Relaxed structures from a DFT study of Zr on Hf's site next to interstitial Cu in HfO2 (P21/c)

They can include metastable forms, forms that only their symmetry keeps from distorting, and reference structures, such as a clean host or a free molecule. Many lattices were held, and may come from another functional. Learned potentials proposed many of the starting structures, and made any amorphous part.

A supercell with the defect (1 Cu, 47 Hf, 96 O and 1 Zr atoms, charge +3), relaxed in r2SCAN:
145
Lattice="-4.2489 10.3633 -5.2169 4.2489 10.3633 5.2169 11.0918 -5.1816 -5.2374" pbc="T T T"
Hf 7.448 5.403 -8.784
O 6.043 6.563 -7.878
O 6.614 3.864 -7.691
O 6.653 9.037 -7.724
O 8.425 6.069 -7.069
O 8.475 0.878 -7.05
O 3.325 5.992 -7
O 8.481 11.228 -7.047
Hf 5.022 4.949 -6.676
Hf 5.086 10.159 -6.743
Hf 7.3 2.38 -6.324
Hf 2.232 7.531 -6.317
Hf 7.27 7.591 -6.27
O 9.036 3.477 -6.121
O 3.934 8.619 -6.05
O 9.027 -1.716 -6.045
O 3.879 3.429 -6.001
O 9.009 8.638 -6.029
O -1.233 8.777 -6.006
O 5.744 1.264 -5.356
O 10.847 1.252 -5.351
O 10.853 6.453 -5.354
O 0.638 11.6 -5.366
O 10.844 11.616 -5.353
O 10.827 -3.908 -5.291
O 5.717 6.426 -5.302
O 0.605 6.457 -5.333
O 5.723 11.619 -5.337
O 1.128 9.089 -5.171
Cu -1.695 10.361 -5.226
O 6.211 3.916 -5.105
O 6.216 9.106 -5.101
O 8.075 1.751 -4.458
O 2.928 6.898 -4.414
O 8.046 6.9 -4.418
O -2.15 11.945 -4.44
O 2.931 12.098 -4.413
O 8.027 12.082 -4.427
Hf 9.795 2.823 -4.162
Hf 9.723 -2.349 -4.143
Hf 4.65 2.798 -4.136
Hf -0.39 7.895 -4.129
Hf 4.654 7.978 -4.121
Hf 9.763 7.998 -4.14
Hf 9.718 13.147 -4.148
Hf -0.393 13.207 -4.133
Hf 4.666 13.171 -4.13
Hf 6.934 0.232 -3.784
Hf 11.973 0.215 -3.703
Hf 1.78 5.38 -3.696
Hf 6.872 5.39 -3.697
Hf 11.998 5.402 -3.714
Hf 1.777 10.58 -3.713
Hf 6.856 10.575 -3.69
Hf 11.982 10.576 -3.721
Hf 6.869 15.748 -3.717
O -1.696 9.557 -3.583
O 8.631 -0.811 -3.459
O 3.479 4.304 -3.411
O 8.602 4.31 -3.449
O 3.462 9.482 -3.424
O 8.585 9.503 -3.429
O 3.474 14.68 -3.413
O 8.609 14.693 -3.419
O 5.344 1.317 -2.771
O 0.186 11.713 -2.755
O 10.412 1.35 -2.739
O 0.198 6.5 -2.72
O 5.292 6.504 -2.709
O 10.429 6.521 -2.744
O 5.283 11.691 -2.714
O 10.421 11.714 -2.746
O 5.303 16.872 -2.736
O 5.91 -1.382 -2.584
O 5.783 3.83 -2.498
O 0.665 3.861 -2.503
O 10.921 3.854 -2.526
O 0.611 9.019 -2.546
O 5.775 9.024 -2.497
O 10.912 9.041 -2.535
O 0.686 14.224 -2.511
O 5.793 14.193 -2.503
O 7.596 0.85 -1.823
O 2.496 6.037 -1.798
O 7.619 6.042 -1.814
O 12.745 6.064 -1.819
O 2.479 11.219 -1.812
O 7.604 11.235 -1.796
O 2.533 16.488 -1.811
Hf 4.507 -0.221 -1.681
O 2.556 0.803 -1.654
Hf 9.348 4.971 -1.552
Hf -0.917 4.984 -1.527
Hf 4.222 4.969 -1.524
Hf 4.209 10.144 -1.526
Zr -0.888 10.209 -1.51
Hf 9.332 10.154 -1.547
Hf -0.91 15.306 -1.523
Hf 4.233 15.329 -1.541
Hf 6.487 2.397 -1.096
Hf 11.539 2.374 -1.112
Hf 1.255 2.469 -1.096
Hf 6.442 7.548 -1.101
Hf 1.326 7.554 -1.085
Hf 11.549 7.568 -1.12
Hf 6.41 12.718 -1.076
Hf 1.341 12.754 -1.091
Hf 1.258 17.883 -1.093
O 3.026 3.431 -0.799
O 13.273 3.447 -0.831
O 8.177 3.463 -0.816
O 3.039 8.635 -0.808
O 8.16 8.643 -0.826
O 3.05 13.833 -0.811
O 4.871 6.435 -0.105
O 9.988 6.439 -0.141
O 4.861 11.601 -0.093
O 0.26 3.906 0.11
O 5.361 3.929 0.108
O 10.481 3.925 0.095
O 0.26 9.118 0.099
O 5.36 9.101 0.12
O 10.486 9.119 0.058
O 0.243 14.293 0.098
O 5.357 14.292 0.108
O 0.226 19.489 0.139
O 2.066 6.892 0.805
O 7.197 6.905 0.785
O 12.271 6.925 0.807
O 2.079 12.091 0.802
O 2.086 17.295 0.791
O 7.167 12.057 0.882
Hf 8.931 7.957 1.027
Hf 3.776 7.975 1.083
Hf 3.789 13.17 1.08
Hf 6.023 5.42 1.517
Hf 5.997 10.517 1.514
O 2.58 4.237 1.804
O 2.636 9.507 1.808
O 7.769 9.479 1.821
O 2.617 14.689 1.791
O 4.428 6.507 2.504
O 4.51 11.701 2.535
O 4.94 9.024 2.743
Hf 3.337 10.147 3.706
